Computed values

r2SCAN predicts that AgOZr<sub>3</sub> [Cmcm, No. 63] has a C<sub>11</sub> of 248 GPa, a C<sub>12</sub> of 104 GPa, a C<sub>13</sub> of 94.2 GPa, a C<sub>22</sub> of 205 GPa, a C<sub>23</sub> of 99.7 GPa and a C<sub>33</sub> of 240 GPa.